Calculated properties

* Ni6Cu5Al (space group Immm, #71), ε_[010] = +2%, uniaxial: DFT-r2SCAN lattice parameter along the a axis 3.561 angstrom, unit-cell parameter b 7.003 angstrom, cell parameter along the c axis 10.63 angstrom, mass per unit volume 8.731 g/cc, mean nearest-neighbour distance 2.480 angstrom, shortest center-to-vertex distance in the Ni coordination polyhedron 2.472 angstrom
* Cu3AgPb2Te6 (space group P1), -1.5% uniaxial strain along [001]: DFT-r2SCAN lattice parameter along the a axis 7.673 angstrom, unit-cell parameter b 7.658 angstrom, cell parameter along the c axis 7.606 angstrom, mass per unit volume 6.644 g/cc, mean nearest-neighbour distance 2.638 angstrom, shortest center-to-vertex distance in the Te coordination polyhedron 2.547 angstrom
* WRu3CoSi5 (space group P4mm, #99), +2.4% (001) biaxial strain: DFT-r2SCAN lattice parameter along the a axis 2.981 angstrom, cell parameter along the c axis 14.27 angstrom, mass per unit volume 8.987 g/cc, mean nearest-neighbour distance 2.529 angstrom, shortest center-to-vertex distance in the Ru coordination polyhedron 2.536 angstrom, maximum distance from Ru to its first-shell neighbors 3.006 angstrom
* NiCr2SnO6 (space group R3): DFT-r2SCAN lattice parameter along the a axis 5.113 angstrom, cell parameter along the c axis 13.76 angstrom, mass per unit volume 6.036 g/cc, mean nearest-neighbour distance 1.987 angstrom, shortest center-to-vertex distance in the Sn coordination polyhedron 2.027 angstrom, maximum distance from Sn to its first-shell neighbors 2.136 angstrom